Computed values

Calculations on the reaction HCl* → Cl* + H* on Si-terminated NbSi2(10-12) precovered with 9.1 Cl per nm² (1.53 nm² cell) with harmonic transition-state theory on RPBE//rev-vdW-DF2 (remark: the surface itself rearranges; the layer rearranges into a higher form than its reference, and a lower one may exist; the layer rearranges into a lower form than its reference; the layer has a lower arrangement that the search missed; counts from the reactant's rearranged layer; the search may have missed a lower arrangement of the layer; may include a further rebuilding of the surface) yield a log10 of the backward rate constant in s⁻¹ (300 °C, per site at unit coverages) of -7.1.
With r2SCAN-D4//ωB97X-D3(BJ), we obtain for the gas-phase dissociative electron attachment e⁻ + Ru(NH2)(hfac)(CO)2 → Ru(hfac)(CO)2⁻ + NH2 (hfac: hexafluoroacetylacetonato) (remark: not checked against measurements) a thermochemical threshold energy at 0 K of -0.51 eV.
Calculations on substitutional nitrogen on the oxygen site next to substitutional boron on the silicon site in hafnon (hafnium(IV) silicate) (charge -1, spin 1/2, about Cs symmetry, nucleus: O with 1 B at 1.50 Å and 2 Hf at 2.10 to 2.18 Å, 2.56 Å from the atom with the most spin, mean of 2 alike) with DD-PBE0 on HSE06 geometries yield an isotropic ¹⁷O hyperfine coupling a of -8.39 MHz, an axial ¹⁷O hyperfine coupling b (A∥ = a + 2b) of -3.53 MHz, a quadrupole coupling eQVzz/h of ¹⁷O of -4.02 MHz and a net spin on the atom (in its Voronoi cell) of 0.019 electrons.
Calculations on the reaction Rh(Me-amd)(CO)2* → Rh(CO)2* + Me-amd* on Rh(111) precovered with 10.2 H per nm² (1.57 nm² cell, Me-amd: N,N'-dimethylacetamidinate) with r2SCAN+rVV10//rev-vdW-DF2 (remark: the same calculation in rev-vdW-DF2 missed its lab check on clean surfaces' barriers; a ligand is bound by another atom than usual; the barrier may be far too high, as the path may not begin at the reactant's lowest pose; DFT didn't follow the whole path; the slab's lower magnetic state isn't used) yield an activation barrier from the adsorbed reactant of 0.34 eV.
Calculations on substitutional niobium on the zirconium site next to substitutional chlorine on the oxygen site in monoclinic zirconium oxide (P2$_{1}$/c) (charge 0, spin 1, on the O site with 3 Zr at a mean 2.09 Å, about C1 symmetry, nucleus: O with 3 Zr at 2.14 to 2.29 Å and 1 Nb at 2.23 Å, 2.23 Å from the atom with the most spin) with PBEsol on HSE06 geometries yield an isotropic ¹⁷O hyperfine coupling a of 1.30 MHz, an axial ¹⁷O hyperfine coupling b (A∥ = a + 2b) of 1.64 MHz, a quadrupole coupling eQVzz/h of ¹⁷O of -1.65 MHz and a net spin on the atom (in its Voronoi cell) of 0.056 electrons.
Calculations on thermal ALD of Ru on Ru(0001) from Ru(dmbd)(CO)3, then HCHO (doses: 10 Pa for 2 s then 100 Pa for 10 s, with 5 s purges, dmbd: 2,3-dimethylbutadiene) with a mean-field microkinetic model on rev-vdW-DF2 (worse than guessing on published processes) (remark: this model missed its lab check; the model has no sink for the precursor's carbon, so any that stays limits growth; self-limited growth, with solid C favoured) yield a net Ru growth per cycle (400 °C) of 0.55 atoms/nm².
With r2SCAN+rVV10, we obtain for the Co interstitial embedded within the layer of free-standing monolayer InSe (remark: such values missed their lab check) a transition level above valence band (0/-1) of 1.95 eV, a transition level below conduction band (0/-1) of 0.12 eV and a transition level relative to the vacuum level (0/-1) of -4.32 eV.
Calculations on an O atom (bonded to 1 Ga and 3 Zn; 3.42 Å from the defect) at an O vacancy (charge +2; the missing O was bonded to 2 Ga and 1 Zn; nearest metals Ga at 1.7 Å, Ga at 2.0 Å, Zn at 2.3 Å, Ga at 2.6 Å and Ga at 2.7 Å) in amorphous Ga-Zn oxide (Ga:Zn = 1:1) with DFT (r2SCAN) (remark: not checked against measurements; a learned potential made the glass; without the cell's charged background, about 0.2 eV higher per unit of positive charge; with the core hole its sign may differ) yield an initial-state O 1s binding-energy shift (relative to its element's mean in the defect-free film) of 0.40 eV and an initial-state O 1s binding-energy shift (relative to the same atom without the defect) of 0.04 eV.
With DFT (r2SCAN), we obtain for P$_{i}$ migration in Ti$_{2}$AlC (P6$_{3}$/mmc) (at the highest saddle for diffusion within the (001) plane, P next to 3 Al and 2 Ti, host Al displaced off the lattice sites) (remark: rough, from a coarse k-mesh) a relaxation volume of 3.5 Å³.
Calculations on the band of the symmetric C-H stretch of CH3 bonded to Si (2 modes per cell) at the reacting site after the step O-H* + SiMe3(NEt2) → O-SiMe2(NEt2)* + CH4 on amorphous SiO$_{2}$ surface with 4.1 OH groups per nm² (1.5 nm² cell) with r2SCAN+rVV10 (remark: such values missed their lab check in r2SCAN+rVV10; one small patch, and a learned potential made the glass; the product may have lower forms) yield a harmonic wavenumber (intensity-weighted mean) of 3019 cm-1, an anharmonic wavenumber (Morse estimate) of 2892 cm-1 and a harmonic wavenumber with D in place of H of 2170 cm-1.
Calculations on the elementary step CH$_{2}$CH* + * → CH$_{2}$* + CH* on Al-terminated Ni$_{2}$Al$_{3}$(10$\bar{1}$1) with r2SCAN+rVV10//rev-vdW-DF2 (remark: the same calculation in rev-vdW-DF2 missed its lab check) yield an activation barrier from the adsorbed reactant of 1.07 eV.
Calculations on an O atom (bonded to 1 In and 2 Ga; 3.76 Å from the defect) at an O vacancy (charge +2; the missing O was bonded to 1 In and 2 Ga; nearest metals In at 1.8 Å, Ga at 2.2 Å, Ga at 2.5 Å, In at 3.2 Å and Ga at 3.5 Å) in amorphous In-Ga-Zn oxide (In:Ga:Zn = 1:4:1) with DFT (r2SCAN) (remark: not checked against measurements; a learned potential made the glass; includes a lasting rearrangement of the glass; without the cell's charged background, about 0.2 eV higher per unit of positive charge; with the core hole its sign may differ) yield an initial-state O 1s binding-energy shift (relative to its element's mean in the defect-free film) of 0.10 eV and an initial-state O 1s binding-energy shift (relative to the same atom without the defect) of -0.37 eV.
With DFT (r2SCAN), we obtain for substitutional tungsten on the hafnium site next to substitutional silicon on the hafnium site in monoclinic hafnium dioxide (P2$_{1}$/c) (charge 0, C1 symmetry, atom: the defect's Si, with 4 O as neighbours) a single-atom (Einstein) wavenumber (stiffest axis, with all other atoms held) of 620 cm-1, a single-atom (Einstein) wavenumber (middle axis, with all other atoms held) of 596 cm-1 and a single-atom (Einstein) wavenumber (softest axis, with all other atoms held) of 500 cm-1.
With HSE06//r2SCAN+rVV10, we obtain for the reaction H2O(g) → O(surface) + H2(g) on initially bare GaAs(110), after adsorbing 26.6 O per nm² (1.35 nm² cell) (remark: r2SCAN+rVV10 missed its lab check on metals; a rebuilt layer, which a real surface needn't reach) a mean reaction energy (from zero up to this coverage) of 0.38 eV.
With harmonic transition-state theory on r2SCAN+rVV10//rev-vdW-DF2, we obtain for SiBr$_{3}$N(CH$_{3}$)$_{2}$* dissociation to SiBr$_{2}$N(CH$_{3}$)$_{2}$* + Br* over Si-terminated HfSi(210) (lattice constants b < c < a) (remark: the same calculation in rev-vdW-DF2 missed its lab check on barriers; the saddle is mainly another motion than the bond's breaking) a log10 of the forward rate constant in s⁻¹ (200 °C) of 9.4, a log10 of the forward rate constant in s⁻¹ (300 °C) of 9.7, a log10 of the forward rate constant in s⁻¹ (400 °C) of 10.0 and a log10 of the reaction probability per collision from the gas (300 °C) of 0.0.
With DFT (r2SCAN), we obtain for chlorine in an interstitial position in MgZn$_{7}$Se$_{8}$ (F$\bar{4}$3m) (an ordered alloy) a Bader charge of the Cl atom (defect charge +1) of -0.72 e and a Bader charge of the Cl atom (defect charge -1) of -0.78 e.
With r2SCAN+rVV10, we obtain for a lone cobalt atom on copper (100) carrying 25% of a monolayer of oxygen (remark: the added element's arrangement is assumed) a distance to the nearest O atom (at its lowest site) of 1.75 Å, a height above the clean surface's outermost atom (at its lowest site) of 0.84 Å, a Bader charge (at its lowest site) of 0.81 e and a magnitude of its Hirshfeld spin moment (at its lowest site) of 1.98 μB.
Calculations on La migration by the vacancy mechanism in TiSi (Pnma) (on Si's site, paired with a vacancy of Si, axes b < c < a) with RPBE on r2SCAN geometries (remark: not checked against measurements; the host rearranges differently round the pair and the lone vacancy; in the lowest pair an atom of Ti has filled the Si vacancy and left its own site empty) yield a solute-vacancy binding energy (positive if they attract) of 2.10 eV.
With r2SCAN with semicore states, we obtain for an O atom (bonded to 4 In at 2.15 to 2.20 Å) in amorphous oxide of In and Ga in the atomic ratio 3:1 (defect-free, quenched sample 8) (remark: such values missed their lab check; a learned potential made the glass) a quadrupole coupling C_Q of ¹⁷O of 1.20 MHz.
With r2SCAN+rVV10, we obtain for one He atom in amorphous Ta3N5 (at one cell's bottleneck, in a ring of 5 Ta and 5 N atoms, centred 1.91 Å from the nearest atom of the undisturbed glass, closest contact He to Ta 2.10 Å) (remark: a learned potential made the glass; bonds of the glass change) a length of the hop over the barrier of 2.7 Å, a largest net move of an atom of the glass in the hop over the barrier of 0.8 Å, a barrier of that single hop from its shallower side (at coarser settings) of 0.06 eV and a barrier of that single hop from its deeper side (at coarser settings) of 1.14 eV.
With ωB97M-V/SMD//B3LYP-D4 with 12 explicit outer waters and a learned potential's vibrations, we obtain for the aqueous conversion of [MoO2(C2HO4)(C2H2O4)(C2O4)]⁻ (octahedral, singlet, ligand bound by 4 carboxyl O, protonated at carboxyl O ×3) to [MoO2(C2HO4)3]⁻ (octahedral, singlet, ligand bound by 4 carboxyl O, protonated at carboxyl O ×3) (balanced by liquid water; ligand, in any protonation state: oxalate) (remark: not checked against measurements; unsure by about 10 kJ/mol) a standard Gibbs energy change at 25 °C of 11.0 kJ/mol.
Calculations on an O vacancy near the Si(001)/SiO$_{2}$ boundary (model no. 3) (0.4 Å into the amorphous SiO2 from interface 1) with DFT (r2SCAN) (remark: one site in one model; one charge is only metastable; the same calculation in HSE06 missed its lab check) yield a transition level above valence band of Si (+2/0) of -1.34 eV and a transition level above valence band of Si (+1/0) of -2.68 eV.
Calculations on the etch reaction ZnF2(s) + PEt3(g) → ZnF2(PEt3)(g) of ZnF$_{2}$ (bulk) (P42/mnm) with r2SCAN+rVV10 yield an overall reaction energy per atom removed of 1.58 eV.
With transition-state theory on r2SCAN+rVV10, we obtain for the reaction Ga-O + NH3 → Ga-NH2 + H-O of one molecule with one Ga-O bond in amorphous-phase InGaZnO$_{4}$ (at one 2 Å bond picked for a low transition state, with the attacked Ga bonded to 5 O, and the leaving O to 2 Ga and 2 In at angles of 93°, 100° and 121° to the bond) (remark: not checked against measurements; a learned potential made the glass; other bonds change too; the search is unsure in glasses with a metal; rough, as the saddle's unstable mode wasn't resolved; the attacked bond doesn't fully break; no tunnelling or back reaction) a log10 of the rate per bond in s⁻¹ (in equilibrium with the gas at 1 bar, 400 °C) of 2.1 and a log10 of the rate per bond in s⁻¹ (in equilibrium with the gas at 1 bar, 900 °C) of 3.3.
With DFT (r2SCAN), we obtain for interstitial S in MoN (Pnma) (another low site, S takes a site of N and pushes that atom out, S next to 6 Mo and 7 N, host N displaced off the lattice sites, 0.08 Å from the nearest ideal N site) (remark: not checked against measurements; the small cell strains the interstitial, raising its energy) a relative energy (above r2SCAN's most stable site, which has S next to 6 Mo and 7 N, host N displaced off the lattice sites; without zero-point energy) of 0.07 eV.
With a collision-limit estimate on CCSD(T)//PBE0-D3(BJ), we obtain for the gas-phase reaction RuI3 → RuI2 + I (remark: not checked against measurements; spin-orbit coupling is treated only roughly; the program warned about an electronic state) a log10 of an upper bound on the high-pressure rate constant in s⁻¹ (200 °C) of -2.8, a log10 of an upper bound on the high-pressure rate constant in s⁻¹ (300 °C) of 0.4 and a log10 of an upper bound on the high-pressure rate constant in s⁻¹ (400 °C) of 2.6.
With ωB97M-V/SMD//B3LYP-D4 with 12 explicit outer waters, we obtain for [CrO$_{3}$(C$_{2}$H$_{4}$O$_{2}$)] in water (tetrahedral, singlet, ligand bound by 1 carboxyl O, protonated at carboxyl O; ligand, in any protonation state: acetate) (remark: a species may have a lower form) a total intrinsic atomic orbital charge on the outer waters of -0.12 e.
With PBEsol on r2SCAN geometries, we obtain for In on Nb's site in Nb4N3 (I4/mmm) (the lowest of the inequivalent sites, rich limits set by the pure elements or spontaneous vacancies, ignoring other compounds) (remark: not checked against measurements) a solution energy (Nb-rich, In from bulk In) of 3.71 eV and a solution energy (N-rich, In from bulk In) of 1.67 eV.
Calculations on a short-circuited TiN(111)/Hf$_{0.5}$Zr$_{0.5}$O$_{2}$(001)/TiN(111) capacitor with a polar Pca2_1 film and Ti-terminated electrodes (8 cation planes thick, ordered alloy, rock-salt TiN strained to fit the film, single domain, polarization counted from cubic fluorite, with Al in place of all the outermost cations and 1/2 O removed for each outermost cation at its top interface, polarized toward the top interface) with spin-polarized r2SCAN+rVV10 on geometries relaxed without spin (remark: the same calculation in HSE06 missed its lab check; an interface reacted) yield an electron barrier (interface that the polarization points away from) of 0.84 eV, an electron barrier (interface that the polarization points toward) of 0.57 eV, a hole barrier (interface that the polarization points away from) of 3.75 eV and a hole barrier (interface that the polarization points toward) of 4.02 eV.
Calculations on neutral aqueous hydrolysis of Ge(SiH$_{3}$)$_{3}$–OH (a cluster mimicking SiGe) at the Ge–O bond (3 further explicit waters, in pure water, direct path with no adduct) with PBE0-D3(BJ)/SMD//B3LYP-D4 (remark: this method missed its lab check) yield a Gibbs energy barrier at 25 °C (largest rise from the reactants or any minimum reached first) of 107.8 kJ/mol and a log10 of the Eyring rate per bond in s⁻¹ (25 °C, in pure water) of -6.1.
With DFT (r2SCAN), we obtain for substitutional manganese on the gold site in gold dialuminide (Fm$\bar{3}$m) (remark: not checked against measurements) a solution energy (against bulk Mn and bulk Au) of 2.02 eV.
With DFT (r2SCAN), we obtain for cleavage fracture on (111) planes in germanium (Fd$\bar{3}$m) (cut between atomic planes 2.46 Å apart) (remark: on a k-mesh that may miss the band edges) a theoretical band gap (at a rigid opening of 0.15 Å) of 0.24 eV, a theoretical band gap (at a rigid opening of 0.3 Å) of 0.18 eV, a theoretical band gap (at a rigid opening of 0.45 Å) of 0.12 eV, a theoretical band gap (at a rigid opening of 0.6 Å) of 0.06 eV, a theoretical band gap (at a rigid opening of 0.8 Å) of 0.00 eV and a theoretical band gap (at a rigid opening of 1.05 Å) of 0.00 eV.